First-principles data

crystal, system, functional, remark, adsorption energy E_ads (negative = exothermic) [eV]
"(2,4-dimethylpentadienyl)(ethylcyclopentadienyl)ruthenium adsorbed on α-cristobalite SiO2(101) with 4.9 single silanols per nm²", "coverage 0.61 per nm², intact", rev-vdW-DF2//r2SCAN+rVV10, the same calculation in r2SCAN+rVV10 missed its lab check, -0.93